Calculated properties

Task: estimate the ωB97X-D3(BJ) result for gaseous GaMe3(py)⁺ (doublet, cation of: trimethyl(pyridine)gallium).
Answer: Hirshfeld charge of the gallium atom 0.52 e, lowest sum of Hirshfeld atomic charges over one CH3 ligand -0.08 e, most positive Hirshfeld charge of an individual coordinated methyl group 0.21 e, Hirshfeld population charge on the pyridine ligand 0.44 e, Hirshfeld spin population on the Ga atom 0.12 and lowest spin population on any one methyl ligand from Hirshfeld analysis 0.04